Within HSE06, a Sc-for-Al substitution (site 1 of 2) in Al4InYN6 in Cm, #8 (1 in 12) is found to have a computed widest DOS gap near the Fermi level EF of 3.541 eV and a computed energy gap between occupied and unoccupied states of 3.541 eV.
Within r2SCAN, the (11-20) surface plane of SnZrScC in P63mc, #186 (6.7 Å film) is found to have a density of states within about 0.2 eV of the Fermi energy of 0.628 states/eV per atom.
A neutral Mg-on-Ge antisite in MgAl2GeN4 in Pm (32-atom cell) was studied in r2SCAN (remark: doubtful), where its largest atomic spin magnetic moment equals 0.747 μB.
PdPtFe4 in P2/m, #10 was studied in PBEsol+DMFT, where its largest long-lived d-shell local moment in the paramagnetic state equals 2.232 μB and its max. d-shell μ_inst equals 2.619 μB.
Bi3Sb2S in C2/m, #12 was studied in optB88-vdW, where its computed band gap equals 0.00 eV.
Neutral interstitial H in Al9MoNbTa in Fmm2, #42 (36-atom cell) was studied in HSE03, where its density of states within about 0.4 eV of the Fermi energy equals 0.261 states/eV per atom.
Within r2SCAN, the (100) surface plane of Pt4Rh3Ru2 in C2/m, #12 (21.8 Å film) is found to have a surface energy γ of 2.91 J/m².
Within HSE06, the (111) surface plane of Zr2Hf6N in Fm-3m, #225 (10.3 Å film) is found to have a computed band gap of 0.00 eV.
Within HSE06, Sb substituting for Si (site 2 of 5) in W3Mo2Si10 in I4/mmm (10% Sb) is found to have a density of states within about 0.4 eV of the Fermi energy of 0.164 states/eV per atom.
InBiSb2Ga2Te9 in Cm, #8 was studied in rev-vdW-DF2, where its mean Bi–neighbor distance (6 nearest neighbors) equals 3.158 Å and its mean In–neighbor distance (6 nearest neighbors) equals 3.049 Å.
The (110) surface of Sc4PdAg3 in P4/mmm (4.7 Å film) was studied in PBEsol, where its work function φ equals 3.54 eV.
Within LAK, the (100) surface plane of SrRbSb in P4/nmm, #129 (14.0 Å film) is found to have an electron affinity (EA) of 2.36 eV.
The (001) surface of Cd2SiO4 in Fddd (11.8 Å film) was studied in PBEsol, where its computed lowest direct band-gap energy E_dir equals 1.379 eV.
SnHf3O8 in P2, #3 was studied in r2SCAN, where its unit-cell parameter a equals 4.883 Å, its lattice parameter b equals 5.728 Å and its c-axis length equals 5.217 Å.
AuIr2LuY2Mg3 in Amm2, #38 was studied in r2SCAN-L (remark: doubtful: it includes the strain energy of another functional's geometry), where its mixing enthalpy with respect to P-62m Mg3Y3Ir2Au and P-62m Mg3Lu3Ir2Au equals 0.290 meV atom⁻¹.
A neutral Se vacancy (next to 2 Cu and 1 Se) in CsCuSe4 in P212121 (48-atom cell) was studied in r2SCAN, where its mean outward NN displacement Δr around the defect equals -0.001 Å and its largest host-atom relaxation distance equals 1.012 Å.